DFT results

scalar-relativistic r²SCAN gives the isolated neutral K–Cd diatomic system (lowest electronic state found, relative to the separate atoms) (remark: not checked against measurements) a V(r = 1.2 Å) of 63.47 eV, a V(r = 1.3 Å) of 43.93 eV, a V(r = 1.4 Å) of 30.66 eV, a V(r = 1.5 Å) of 21.63 eV, a V(r = 1.6 Å) of 15.46 eV and a V(r = 1.8 Å) of 8.263 eV.

scalar-relativistic PBE0 predicts that the isolated neutral Lu–Ir diatomic system (lowest electronic state found, relative to the separate atoms) (remark: not checked against measurements) has a V(r = 1 Å) of 265.7 eV.

scalar-relativistic r²SCAN predicts that the isolated neutral Tc–Ru diatomic system (lowest electronic state found, relative to the separate atoms) (remark: not checked against measurements; r2SCAN's free Tc atom has a configuration that isn't the lowest in CCSD(T)) has a V(r = 1.6 Å) of 2.854 eV, a V(r = 1.8 Å) of -1.866 eV and a V(r = 2 Å) of -2.655 eV.

scalar-relativistic r²SCAN gives an isolated pair of neutral Be and Ru atoms (lowest electronic state found, relative to the separate atoms) (remark: not checked against measurements) a V(r = 0.9 Å) of 46.40 eV, a V(r = 1 Å) of 27.92 eV, a V(r = 1.1 Å) of 16.68 eV, a V(r = 1.2 Å) of 9.776 eV, a V(r = 1.3 Å) of 5.555 eV and a V(r = 1.4 Å) of 2.408 eV.

scalar-relativistic Hartree-Fock predicts that an isolated pair of neutral S and Kr atoms (lowest electronic state found, relative to the separate atoms) (remark: not checked against measurements) has a V(r = 1.1 Å) of 81.24 eV, a V(r = 1.2 Å) of 53.95 eV, a V(r = 1.3 Å) of 35.72 eV, a V(r = 1.4 Å) of 23.71 eV, a V(r = 1.5 Å) of 15.87 eV and a V(r = 1.6 Å) of 10.79 eV.

scalar-relativistic Hartree-Fock predicts that the isolated neutral Sb–Hg diatomic system (lowest electronic state found, relative to the separate atoms) (remark: not checked against measurements) has a V(r = 1.5 Å) of 42.64 eV, a V(r = 1.6 Å) of 28.59 eV, a V(r = 1.8 Å) of 13.23 eV, a V(r = 2 Å) of 6.448 eV, a V(r = 2.2 Å) of 3.144 eV and a V(r = 2.4 Å) of 1.555 eV.

scalar-relativistic PBE0 gives an isolated pair of neutral Rb and Te atoms (lowest electronic state found, relative to the separate atoms) (remark: not checked against measurements) a V(r = 1.3 Å) of 79.77 eV, a V(r = 1.4 Å) of 55.37 eV, a V(r = 1.5 Å) of 38.47 eV, a V(r = 1.6 Å) of 26.83 eV, a V(r = 1.8 Å) of 13.12 eV and a V(r = 2 Å) of 5.959 eV.

scalar-relativistic Hartree-Fock gives the isolated neutral Mn–I diatomic system (lowest electronic state found, relative to the separate atoms) (remark: not checked against measurements) a V(r = 2.2 Å) of -0.754 eV.

scalar-relativistic Hartree-Fock predicts that an isolated pair of neutral Te and Hg atoms (lowest electronic state found, relative to the separate atoms) (remark: not checked against measurements) has a V(r = 1.5 Å) of 41.74 eV, a V(r = 1.6 Å) of 27.65 eV, a V(r = 1.8 Å) of 12.16 eV, a V(r = 2 Å) of 5.315 eV, a V(r = 2.2 Å) of 2.395 eV and a V(r = 2.4 Å) of 0.996 eV.

scalar-relativistic LDA gives an isolated pair of neutral Al and Ti atoms (lowest electronic state found, relative to the separate atoms) (remark: not checked against measurements) a V(r = 0.45 Å) of 861.2 eV, a V(r = 0.5 Å) of 633.9 eV, a V(r = 0.6 Å) of 371.2 eV, a V(r = 0.7 Å) of 237.7 eV, a V(r = 0.8 Å) of 160.5 eV and a V(r = 0.9 Å) of 106.0 eV.

scalar-relativistic MP2 predicts that the isolated neutral Mo–In diatomic system (lowest electronic state found, relative to the separate atoms) (remark: not checked against measurements) has a V(r = 1.5 Å) of 30.67 eV, a V(r = 1.8 Å) of 9.083 eV, a V(r = 2 Å) of 3.652 eV, a V(r = 2.2 Å) of 1.089 eV, a V(r = 2.4 Å) of -0.092 eV and a V(r = 2.6 Å) of -0.733 eV.

scalar-relativistic r²SCAN predicts that the isolated neutral Cr–Ni diatomic system (lowest electronic state found, relative to the separate atoms) (remark: not checked against measurements) has a V(r = 0.6 Å) of 571.1 eV, a V(r = 0.7 Å) of 312.5 eV, a V(r = 0.8 Å) of 181.0 eV, a V(r = 0.9 Å) of 107.7 eV, a V(r = 1 Å) of 63.71 eV and a V(r = 1.1 Å) of 37.54 eV.

scalar-relativistic PBE0 gives the isolated neutral B–Y diatomic system (lowest electronic state found, relative to the separate atoms) (remark: not checked against measurements) a V(r = 0.9 Å) of 61.67 eV, a V(r = 1 Å) of 37.31 eV, a V(r = 1.1 Å) of 22.51 eV, a V(r = 1.2 Å) of 13.63 eV, a V(r = 1.3 Å) of 8.241 eV and a V(r = 1.4 Å) of 4.803 eV.

scalar-relativistic MP2 gives the isolated neutral Si–Fe diatomic system (lowest electronic state found, relative to the separate atoms) (remark: not checked against measurements; far from CCSD(T), as second order isn't enough) a V(r = 1.2 Å) of 17.16 eV, a V(r = 1.3 Å) of 10.30 eV, a V(r = 1.4 Å) of 4.984 eV, a V(r = 1.5 Å) of 1.313 eV, a V(r = 1.6 Å) of 0.453 eV and a V(r = 1.8 Å) of -2.619 eV.

scalar-relativistic Hartree-Fock gives a single gas-phase pair of neutral V atoms (lowest electronic state found, relative to the separate atoms) (remark: not checked against measurements) a V(r = 1.1 Å) of 39.15 eV, a V(r = 1.2 Å) of 25.50 eV, a V(r = 1.3 Å) of 17.37 eV, a V(r = 1.4 Å) of 12.24 eV, a V(r = 1.5 Å) of 8.953 eV and a V(r = 1.6 Å) of 6.795 eV.

scalar-relativistic LDA predicts that the isolated neutral Cu–I diatomic system (lowest electronic state found, relative to the separate atoms) (remark: not checked against measurements) has a V(r = 1.3 Å) of 35.69 eV, a V(r = 1.4 Å) of 21.35 eV, a V(r = 1.5 Å) of 12.08 eV, a V(r = 1.6 Å) of 6.037 eV, a V(r = 1.8 Å) of -0.409 eV and a V(r = 2 Å) of -2.924 eV.